First-principles data

According to r2SCAN+rVV10, an inhibitor layer of (dimethylamino)dimethyl(3,3,3-trifluoropropyl)silane (bound by SiMe2(C2H4CF3)(NMe2) + H* → SiC5H10F3* + C2H7N) on amorphous HfO2 with 6.7 OH/nm² (in-plane cell area 1.19 nm², areal density of 0.8 molecules/nm²) (remark: one patch of a glass that a learned potential made) has a mean Si–O bond distance between adsorbate and surface of 1.63 Å, an average total Bader charge of the largest chemisorbed fragment of a molecule of 0.79 e and a change in the cell's dipole moment from the uninhibited surface (positive if its positive end points outward) of 0.06 e Å.